DFT results

Task: estimate the DFT (PBEsol) result for N on the O site (5-fold site) in SRO [Cmcm] (5.56% N doping).
Answer: density of states within about 0.4 eV of the Fermi energy 0.622 states/eV per atom

Task: estimate the r2SCAN meta-GGA result for Ta₃Nb₃C₂B₄ [P-3m1].
Answer: density of states within about 0.4 eV of the Fermi energy 0.309 states/eV per atom

Q: What does DFT (PBE) give for Zn on the Ga site in gallium telluride [P-3m1] (1 out of 18)?
A: The unit-cell edge length a is 4.088 Å, the unit-cell parameter c is 7.155 Å, the avg. dopant–NN distance (6 neighbors) is 2.925 Å and the atomic volume change ΔΩ/Ω0 is -0.879 %.

Task: estimate the DFT (PBEsol) result for SrLi3 [Fm-3m].
Answer: density of states within about 0.4 eV of the Fermi energy 0.784 states/eV per atom, GH 1.47 GPa, aggregate Young's modulus Y (VRH) 4.25 GPa, maximum zone-centre phonon frequency ω_max of the modelled cell 248.9 1/cm, directionally averaged resistivity–mean free path product 12.89 10⁻¹⁶ Ω m² and Poisson's ratio from the Hill-averaged bulk and shear moduli 0.446

Task: estimate the DFT (PBEsol) result for the (100) surface of Ga₄AlAs₅ [I-4] (film thickness 9.0 Å).
Answer: specific surface energy 0.97 J m-2

Task: estimate the DFT-LDA result for the (110) surface of OsRuAs4 [P2/m] (10.6 Å film) (remark: doubtful: it includes the strain energy of another functional's geometry).
Answer: specific surface energy 1.58 J m-2

Task: estimate the r2SCAN meta-GGA result for AgCdAsS₃ [Cc].
Answer: conduction-band effective mass 0.44 mₑ

Task: estimate the RPBE result for the (11-20) surface of Zn2SSe [P3m1] (7.9 Å film).
Answer: calculated smallest valence-to-conduction band gap at the same k-point 2.434 eV

Task: estimate the r2SCAN meta-GGA result for the (11-20) surface of lithium indium oxide [R-3m] (film thickness 7.9 Å).
Answer: ionization potential (IP) 5.54 eV

Q: What does PBE+D3(BJ) give for a two-dimensional (2D) nanosheet of Hf₂TiS₆ [C2/m] (1 monolayer)?
A: The conduction-band effective mass is 0.54 mₑ.

Task: estimate the DFT-LDA result for Zn on the Al site in In₂GaAlO₆ [R3] (1 out of 4).
Answer: total magnetic moment per cell 1 Bohr magnetons and largest local spin magnetic moment μ_spin 0.096 Bohr magnetons

Task: estimate the r2SCAN+rVV10 result for a sheet of Mn2SbPSe6 [R3] (2 layers).
Answer: density of states within about 0.2 eV of the Fermi energy 0.294 states/eV per atom, degree of spin polarisation around EF 98.73 % and largest local spin magnetic moment μ_spin 4.047 Bohr magnetons

Q: What does DFT-LDA give for the (100) surface of Ni2GaAs [Pmn21] (10.4 Å film) (remark: doubtful: it includes the strain energy of another functional's geometry)?
A: The specific surface energy is 1.56 J m-2.

Task: estimate the HSE06 hybrid DFT result for Al₂AsP [P3m1].
Answer: calculated widest band gap in the vicinity of the Fermi level 2.319 eV and calculated energy of the lowest unoccupied state relative to the highest occupied state 2.319 eV

Q: What does DFT (PBE) give for a slab model of the (100) surface of Ni₂GeSi (≈9 Å thick, Ge → V substitution at the outermost Ge sites)?
A: The total magnetic moment per atom is 0.25 Bohr magnetons per atom.

Q: What does DFT (PBEsol) give for the (110) surface of NbW₄ [I4/mmm] (film thickness 6.7 Å)?
A: The density of states within about 0.2 eV of the Fermi energy is 0.970 states/eV per atom.